Simulation summary

SiC in P6₃mc, no. 186, V substituting for Si at the C-core vacancy-type Frank partial dislocation, polytype 4H, Burgers vector b = 1/4[0001], line sense ⟨11-20⟩, fault lying in (0001), best core structure located, defects 12.3 Å apart along the core / r2SCAN (remark: this method missed its lab check in Si) / defect–dislocation interaction energy, attraction counted as positive, Fermi energy 0.57 eV above the valence band edge 1.52 eV / defect–dislocation interaction energy, attraction counted as positive, Fermi energy 1.74 eV above the valence band edge 2.10 eV
GaF₃(s) in R-3c, etch reaction GaF3(s) + 3 CH3SH(g) → Ga(SCH3)3(g) + 3 HF(g) / rev-vdW-DF2//r2SCAN+rVV10 (remark: only r2SCAN+rVV10 has a lab check's verdict) / ΔE_overall per atom removed 1.70 eV
O-vacancy defect with NH added, near the a-HfO₂/a-In₂O₃ heterointerface, 0.0 Å from interface 1 on the amorphous HfO₂ side / r2SCAN (remark: one site in one model; the glass itself may hold the carrier; the passivant doesn't stay bonded at the defect; the defect moves or rebonds away from this site; includes a wider rearrangement of the stack; its depth differs with its charge; the same calculation in HSE06 missed its lab check) / (+5/+3) charge transition level above the a-In₂O₃ VBM 0.84 eV
monoclinic ZrO₂ in P2₁/c, no. 14, pair made of yttrium replacing zirconium and silicon replacing zirconium, charge 0, spin 1/2, about C1 symmetry, nucleus: Zr with 7 O at 2.03 to 2.28 Å, 4.24 Å from the atom with the most spin / r2SCAN on HSE06 geometries (remark: a lower, rearranged state exists) / ⁹¹Zr quadrupole coupling constant C_Q 25.1 MHz / integrated spin magnetization in the atom's Voronoi volume 0.009 electrons
LaAlO₃ in the amorphous state, one Kr atom, at one cell's bottleneck, in a ring of 2 Al, 2 La and 4 O atoms, centred 2.11 Å from the nearest atom of the undisturbed glass, closest contact Kr to O 2.54 Å / r2SCAN on r2SCAN+rVV10 geometries (remark: not checked against measurements; a learned potential made the glass; bonds of the glass change; a lower path may be missing) / permeation energy barrier ΔE_perm (top of the easiest pathway through the glass, with the free gas as zero) 4.95 eV
AlN(0001) with 3 OH + 1 H₂O per four top-layer Al atoms, one on each, etch step *Al + *OH + HCl(g) + H2O(g) → *Al-Cl + H2O(g) + H2O(g) (HCl turning OH into H2O, with H2O as the proton's relay), in-plane cell area of 1.00 nm² / RPBE//r2SCAN+rVV10 (remark: not checked against measurements; a better way to the gas may need less; a higher saddle may lie on the way; a lower path may exist; other bonds change too; the polar slab has an unscreened field; the saddle covers only a later part of the step; the surface is metastable, as it has a lower form) / overall reaction barrier, taken as the greatest climb from any state to a later one on the energy profile including desorption 2.59 eV
hydroxyl-covered anatase TiO₂(001) with a terminal OH density of 4.7 × 10¹⁴ cm⁻², C atom (in C4H13N2Si; bonded to 3 H and N; 4.1 Å above the adsorbate-free surface's top heavy atom; one of 3 alike) of the adsorbed product of the step O-H* + SiH(NMe2)3 → O-SiH(NMe2)2* + HNMe2, θ = 0.78 nm⁻² / r2SCAN on r2SCAN+rVV10 geometries (remark: the real surface's full reconstruction is left out; the product may have lower forms) / ground-state QTAIM charge of C 0.35 e / QTAIM charge of C in the presence of the core hole, including the hole's charge -0.74 e / adsorbate's uptake of Bader electrons in response to core ionisation (overstates the charge transfer) 0.10 / range of initial-state C 1s core-level shifts among like atoms (max − min) 0.26 eV
Ti(0001) (clean surface), ordered monolayer of the carboxylic acid C9H18O2 (R-COOH → RCOO* + ½ H2, R = octyl), molecules packed at 4.49 per nm², 1 to a cell / rev-vdW-DF2 (remark: this kind of calculation missed its lab check; r2SCAN+rVV10's magnetism here may be an artefact; such changes were mostly too negative; a carboxylate has bent over, and binds through its carbon too; without spin, though the layer may be magnetic) / Φ_coated − Φ_uncoated -1.45 eV
clean germanium (100) surface with p(2×2) dimer buckling, band of the Hf-N stretch of N bonded to two C, Ge and Hf (mixed with the skeletal bend at N bonded to two C, Ge and Hf; skeletal bend at Ge bonded to three Ge and N; one mode per cell) at the reacting site after the step Hf(NMe2)4 → Hf(NMe2)3* + NMe2*, simulation cell of 1.3 nm² / rev-vdW-DF2 (remark: not checked against measurements; the product may have lower forms) / infrared band strength per cell for out-of-plane polarisation 0.6 km/mol
isolated Sb adatom at a close-packed step edge of Ir(100) / PBEsol (remark: not checked against measurements) / adsorption energy of the adatom attached to the step from the lower terrace, free-atom reference (negative = bound) -5.989 eV
amorphous InGaZnO_x (In/Ga/Zn molar ratio 2/1/3), Zn atom (bonded to 4 O; 3.53 Å from the defect) at interstitial H (charge -1; as H on metal; nearest metals In at 1.9 Å, In at 2.0 Å, In at 3.0 Å, Zn at 3.5 Å and Zn at 3.6 Å) / r2SCAN (remark: such values missed their lab check; a learned potential made the glass; usually not the lowest form at this charge; includes a lasting rearrangement of the glass) / C_Q(⁶⁷Zn) 27.5 MHz / quadrupolar asymmetry 0.53
bare W(110), C atom (in C10H10Hf; bonded to H, 2 C and Hf, and to W of the surface) of reacted HfCp2Me2 (split into C10H10Hf (on W) and 2 × CH3 (on W)), coverage 0.88 per nm² / r2SCAN ΔSCF on r2SCAN+rVV10 geometries (remark: not checked against measurements; other products may be lower) / core-level C 1s binding-energy shift (relative to C bonded to H, 2 C and Hf in gaseous HfCp2Me2, after adding the adsorbate-free surface's work function) -0.56 eV
SiMe3(NMe2) adsorbed on Pt(111), with a quarter layer of O in fcc hollows (2×2), adsorbed as the whole molecule, 0.94 per square nanometre / rev-vdW-DF2 (remark: not checked against measurements) / ΔE_ads (negative means binding) -1.07 eV
Mn diffusion along the coincidence interface of Rh(111) with β-Si3N4(0001), matched at 25:3 surface cells, rotated by 30°, Si3N4 strained by 2% and 2% / r2SCAN (remark: this method missed its lab check; an idealized interface) / migration energy of the Mn–vacancy pair on Rh sites along [1̄01] 2.07 eV / migration energy of the Mn–vacancy pair on Rh sites along [12̄1] 2.07 eV / migration energy of the Mn interstitial or interstitialcy along [1̄01] 2.61 eV / migration energy of the Mn interstitial or interstitialcy along [12̄1] 2.61 eV
reaction Mo((CH3)3CN)2Cl2* → Mo(CH3C(CH2)(CH3)N)((CH3)3CN)Cl2* + H* on Mo(110) precovered with 11.4 H per nm², A = 1.75 nm² / RPBE//rev-vdW-DF2 / energy barrier for the surface reaction from the adsorbed initial state 1.04 eV / saddle-point energy with respect to the gaseous reactant 0.16 eV / change in transition-state energy from the clean surface, with both energies relative to the gas 1.62 eV
reactant complex (RC) of the oxidative addition Ru(CO)₃(g) + PH₃(g) → RuH(PH₂)(CO)₃(g), spin multiplicity 1 / r2SCAN-D4//ωB97X-D3(BJ) (remark: not checked against measurements) / enthalpy relative to the separated reactants at 298 K -162.5 kJ mol⁻¹
Mo₃Si in Pm3̄n, no. 223, Cr₃Si structure, sheared on the (001) plane in the [010] direction, all other stresses zero / PBEsol / Cauchy shear stress at 21% shear strain 20.3 GPa / Cauchy shear stress at 24.5% shear strain 21.8 GPa / Cauchy shear stress at 28% shear strain 23.0 GPa
N_1 on Nb(110) / r2SCAN+rVV10 (remark: this method missed its lab check on barriers) / hopping diffusion barrier E_hop along the lowest-barrier direction 1.281 eV
fluorine-on-oxygen substitutional defect in InGaZnO₄ (amorphous, low density, 5.24 g/cm³), at an O site with original bond lengths of 1.81 and 1.86 Å (Ga–O) and 2.00 Å (Zn–O) / HISS (remark: a learned potential made the glass; not checked against measurements; one site in one model) / Fermi level, counted upwards from the conduction band minimum, at which the ion takes two electrons and parts into a neutral O vacancy and a distant ion (charge +1) 0.23 eV
OH-terminated α-cristobalite SiO₂(101) with 4.9 single Si-OH groups per nm², band of the antisymmetric Si-O stretch of O bonded to two Si (one mode per cell) at the reacting site before the step O-SiMe3* + SiH2(NEt2)2 → O-SiH2(NEt2)* + SiMe3(NEt2) (earlier: SiMe3(NMe2) binds at O-H and loses NMe2 as HNMe2), simulation cell of 1.6 nm² / r2SCAN+rVV10 (remark: not checked against measurements) / infrared band strength per cell for out-of-plane polarisation 310 km/mol
wurtzite GaN, pair made of fluorine at an interstitial site and manganese replacing gallium, charge +2, spin 1/2, about Cs symmetry, nucleus: Mn with 4 N at 1.56 to 1.90 Å, part of the defect and with the most spin / DD-PBE0 on HSE06 geometries (remark: may be spin-contaminated) / integrated spin magnetization in the atom's Voronoi volume 1.479 electrons
solid Ta(C15H28N3)2(C3H9NSi)(NMe2) (C15H28N3 has SMILES CN(C)C(=NC1CCCCC1)[N-]C1CCCCC1, C3H9NSi has SMILES C[Si](C)(C)[N-2]), molecular crystal, SG P21/c, 4 f.u./primitive cell / r2SCAN+rVV10//rev-vdW-DF2 (remark: the same calculation in rev-vdW-DF2 missed its lab check on differences between like compounds) / magnitude of the static lattice energy (vibrations neglected) 197.2 kJ mol⁻¹ / heat of sublimation at 298 K (approximated as static energy − 2RT) 192.2 kJ mol⁻¹
gaseous WCl3Br, name: bromotrichlorotungsten / binary-encounter-Bethe (BEB) theory on G0W0 levels//ωB97X-D3(BJ) (remark: not checked against measurements) / peak value of the total electron ionisation cross-section Q_ion 19.5 Å² / electron impact energy at maximum σ_ion 66 eV
monoclinic HfO₂ in P2₁/c, no. 14, pair made of silicon replacing hafnium and silicon replacing hafnium, spin magnetic moments of 1 and 0 μB in charge states -1 and -2, respectively / r2SCAN (remark: one charge is never the lowest (negative U); this method missed its lab check) / charge-state transition level (−2/−1) referenced to the VBM 4.05 eV / charge-state transition level (−2/−1) under the CBM 0.53 eV
NH₂/H-terminated Si(100)-(2×1) (one of each per dimer, all NH₂ on one side of the row), etch step (*Si)2(*SiH)Si(NH2) + HF(g) + H2O(g) → (*Si)(*SiH)SiF(NH2) + *SiH + H2O(g) (HF breaking the Si-Si back bond, with H2O as the proton's relay), in-plane cell area of 1.18 nm² / transition-state theory on HSE06-D3(BJ)//r2SCAN+rVV10 (remark: r2SCAN+rVV10 missed its lab check on barriers) / log10(k/s⁻¹) for barrier crossing from the adsorbed state at 25 °C -23.6 / log10(k/s⁻¹) for barrier crossing from the adsorbed state at 250 °C -7.9 / log10(k/s⁻¹) for barrier crossing from the adsorbed state at 600 °C 0.6
gaseous TiCl4(py), name: tetrachloro(pyridine)titanium / G0W0@ωB97X-D3(BJ)//ωB97X-D3(BJ) (remark: not checked against measurements) / ionization energy of occupied level 7, counted from the highest, degenerate levels grouped 12.1 eV / ionization energy of occupied level 8, counted from the highest, degenerate levels grouped 12.2 eV / ionization energy of occupied level 9, counted from the highest, degenerate levels grouped 12.4 eV / ionization energy of occupied level 10, counted from the highest, degenerate levels grouped 12.7 eV / ionization energy of occupied level 11, counted from the highest, degenerate levels grouped 12.7 eV / ionization energy of occupied level 12, counted from the highest, degenerate levels grouped 13.4 eV
short-circuited Pt(111)/wurtzite AlN(0001)/Pt(111) capacitor, 8 cation planes thick, fcc Pt strained to fit the film, abrupt single-domain model, with 1/3 N removed and 1/3 O added for each outermost cation at its top interface, polarized toward the top interface / PBEsol on r2SCAN+rVV10 geometries (remark: not checked against measurements; an electrode reconstructed; an electrode reconstructed in the reference capacitor) / n-type Schottky barrier shift at the top interface with respect to the stoichiometric case -0.70 eV
beta-Ga₂O₃, pair made of an oxygen-site vacancy and calcium replacing gallium, Ga site: 4-fold O coordination, mean distance 1.84 Å, O site: 3-fold Ga coordination, mean distance 1.91 Å, net moment 1 μB (q = +2) and 0 μB (q = +1), metastable geometry for q = +1 / HSE06 + one-dimensional multiphonon theory (remark: the host also self-traps holes; the repulsion is overstated; such values missed their lab check badly, and real capture can be far faster) / hole-capture cross section of the +1 charge state at 300 K, direct multiphonon process 4.2e-21 cm² / hole-capture cross section of the +1 charge state at 150 K, direct multiphonon process 4.2e-23 cm² / hole-capture cross section of the +1 charge state at 450 K, direct multiphonon process 4.1e-20 cm² / hole capture coefficient C_p at 300 K by direct multiphonon capture, initial charge state +1 2.5e-14 cm³/s / activation energy of the hole capture cross section near 300 K for charge state +1 0.16 eV
amorphous InGaZnO_x (In/Ga/Zn molar ratio 1/1/2), Zn atom (bonded to 4 O; 3.24 Å from the defect) at an O vacancy with one H 2.1 Å away (charge -1; as H on metal; the missing O was bonded to 2 Ga and 1 Zn; the metals nearest to the vacant site are Ga at 1.4 Å, Ga at 1.4 Å, Zn at 2.1 Å, In at 3.1 Å and Zn at 3.1 Å) / r2SCAN (remark: not checked against measurements; a learned potential made the glass; metals trap two of the electrons, and in HSE06 such forms are almost never as stable as charge +1; without the cell's charged background, about 0.2 eV higher per unit of positive charge; with the core hole its sign may differ) / initial-state Zn 1s core-level shift (CLS) from the mean Zn binding energy in the defect-free film -0.30 eV / initial-state Zn 1s core-level binding energy shift relative to the same atom in the defect-free structure 0.15 eV
GaP in F4̄3m, no. 216, Ga primary knock-on atom (PKA), coordination 4 P, 144-atom box, 0 K, recoil angle ≈3° to [100] and 53° to a PKA-to-neighbor bond vector, impact parameter b = 1.8 Å for P 4.2 Å ahead / r2SCAN molecular dynamics / maximum displacement of the primary knock-on atom after a recoil of 6.91 eV 2.37 angstrom / maximum displacement of the primary knock-on atom after a recoil of 8.29 eV 2.79 angstrom / maximum displacement of the primary knock-on atom after a recoil of 9.95 eV 3.10 angstrom / maximum displacement of the primary knock-on atom after a recoil of 11.9 eV 3.38 angstrom / maximum displacement of the primary knock-on atom after a recoil of 14.3 eV 3.64 angstrom / maximum displacement of the primary knock-on atom after a recoil of 17.2 eV 3.87 angstrom
clean (110)-oriented InAs surface, reaction PH3(g) → PH2* + H* (dissociative adsorption; PH2 goes to the In atom and H to the As atom) at two bonded surface atoms (bare In and bare As), surface supercell of 1.57 nm² / rev-vdW-DF2//r2SCAN+rVV10 (remark: not checked against measurements) / E_ads before reaction (negative = bound) -0.57 eV / reaction energy relative to the separated reactants -0.34 eV
Sc₂Al in P6₃/mmc, no. 194, scandium atoms randomly occupying aluminum lattice sites, c = 5.9/100 per lattice site, or 18% relative to Al sites only / PBEsol / typical Al–Al NN distance 4.04 angstrom / typical distance d(Al–Sc) to the closest Sc atom 2.82 angstrom / typical Sc–Sc NN distance 3.05 angstrom